Compound; System; Theory; Remark; one-third of the trace of the ¹⁷O hyperfine tensor [MHz]; Principal ¹⁷O hyperfine coupling constant of smallest magnitude [MHz]; Principal ¹⁷O hyperfine coupling constant of intermediate magnitude [MHz]; ¹⁷O hyperfine tensor eigenvalue of greatest magnitude [MHz]
amorphous In-Ga-Zn oxide (In:Ga:Zn = 4:1:1); "O atom (neighbours Ga at 1.86 Å (which has 4 O), In at 2.10 Å (5 O), In at 2.20 Å (6 O); 2.3 Å from the defect) at interstitial H (charge 0; as H on metal; nearest metals In at 2.2 Å, In at 2.6 Å, Ga at 2.6 Å, In at 2.7 Å and In at 3.0 Å)"; LAK on r2SCAN geometries; "a learned potential made the glass; the structure isn't a minimum in HSE06; this form is never the stable one in HSE06"; -25.9; -13.4; -13.9; -50.4